First-principles data

Crystal  Case  Functional  Remark  Quadrupole coupling C_Q of ¹⁷O [MHz]
glassy InGaZnO₄  O atom (bonded to 2 Ga and 2 Zn; 3.80 Å from the defect) at an O vacancy (charge 0; the missing O was bonded to 1 In, 2 Ga and 1 Zn; nearest metals Ga at 1.5 Å, Ga at 1.7 Å, Zn at 2.2 Å, In at 2.4 Å and Ga at 3.5 Å)  LAK on r2SCAN geometries  such values missed their lab check; a learned potential made the glass  -3.08